Simulation summary

When a neutral vacant P site in beta-lithium phosphate (supercell of 32 atoms) is calculated with PBE, the net spin moment of the cell is 5 μB and the largest spin moment on one atom is 1.105 μB.
When the rutile-type silica(001) surface (thickness t = 4.0 Å) is calculated with r2SCAN, the surface energy is 3.3 J/m2. Measurements on SiO2 (amorphous) find a mean surface energy of 0.26 J/m² (siloxane (Si-O-Si) surface).
We ran HSE06@PBE on the thortveitite-type yttrium disilicate(110) surface (thickness t = 5.4 Å) and found that its computed band gap is 5.4 eV.
We ran r2SCAN on W3Ge2Si4 (space group I4/mmm) and found that its density of states within about 0.4 eV of the Fermi level is 0.152 states/eV per atom.
We ran r2SCAN on a neutral vacant Al site (site 1 of 4) in GaAl2N3 (space group P3m1) (supercell of 48 atoms) and found that its net spin moment of the cell is 3 μB and its largest spin moment on one atom is 0.553 μB.
We ran PBEsol on Pb replacing In in In2PAs (space group P-4m2) (dopant: Pb, 25%) and found that its computed gap between filled and empty levels is 0.000 eV.
When SiGeC14 (space group Imm2) is calculated with GFN1-xTB (tight binding), the hole mass (harmonic mean over directions) is 0.811 m_e, the shear modulus (Hill average) is 258.6 GPa, the Young's modulus (Hill average) is 632.4 GPa, the highest zone-centre vibration of the computed cell is 1217 cm⁻¹ and the energy of mixing from SiC7 and GeC7 in the Amm2 structure is -4.471 meV/atom.
We ran PBEsol on LaBiPb2 (space group P4/mmm) and found that its volume is 30 Å³/atom.
When the In2GaAl3N6(10-10) surface (space group P31m) (thickness t = 9.9 Å) is calculated with MACE-MPA-0+D3(BJ) (machine-learned potential), the surface energy is 1.8 J/m2.
We ran PBE on the GaAl2P3(11-20) surface (space group P3m1) (thickness t = 3.9 Å) and found that its ionization potential is 5.9 eV.
We ran LDA on Ge replacing P (next to 2 Al and 2 Ga) in GaAl3N2P2 (space group Pm) (1 of 8 replaced) (remark: doubtful) and found that its net spin moment of the cell is 0.326 μB and its largest spin moment on one atom is 0.107 μB.
When NaAg3C2O6 (space group P-3m1) is calculated with MACE-MPA-0+D3(BJ) (machine-learned potential), the volume is 14 Å³/atom.
We ran PBE on N replacing O (2-fold site) in LaCu2InO4 (space group C2/m) (ε_biaxial = +2%, strain plane (001) in the ordered-cell basis, N doping level 25%) and found that its net spin moment of the cell is 1 μB and its largest spin moment on one atom is 0.320 μB.
We ran LDA on TaMnGe4 (space group C2/m) and found that its volume is 14 Å³/atom.
We ran r2SCAN+SOC on the (100) surface of RuCuAl4 (space group P4/nmm) (8.3 Å film) (remark: doubtful: it includes the strain energy of another functional's geometry) and found that its surface energy is 1.3 J/m2.
When a neutral vacant Zr site in ZrTiC2 (space group R-3m) (28-atom supercell, referenced to the pure elements) is calculated with PBE, the formation energy is 8.5 eV.
When the (001) surface of lautite (CuAsS) (space group Pnma) (8.0 Å film) is calculated with r2SCAN, the computed band gap is 0.0 eV.
We ran r2SCAN+rVV10 on neutral antisite Cd on the Ga sublattice in spinel cadmium gallate (28-atom supercell, referenced to the pure elements) (remark: doubtful: it includes the strain energy of another functional's geometry) and found that its formation energy is 4.1 eV.
When the D022 NbGa3(100) surface (thickness t = 5.7 Å) is calculated with WC (remark: doubtful: it includes the strain energy of another functional's geometry), the surface energy is 1.8 J/m2.
When Si2SnGe (space group P31m) is calculated with r2SCAN, the formation energy is 0.1 eV/atom.
When the (100) surface of ZrVP (space group Pnma) (13.1 Å film) is calculated with r2SCAN (remark: doubtful: it includes the strain energy of another functional's geometry), the surface energy is 2.4 J/m2.
When the Pb5S3Se2(010) surface (space group Immm) (thickness t = 12.2 Å) is calculated with PBE, the electron affinity is 3.3 eV.
When Lu substituting for Y in C15 YFe2 (space group Fd-3m) (1 in 8) is calculated with PBE, the substitution energy is -0.3 eV.
When the TiGeO4(001) surface (space group P21/c) (thickness t = 9.8 Å) is calculated with optB88-vdW (remark: doubtful: it includes the strain energy of another functional's geometry), the surface energy is 1.3 J/m2.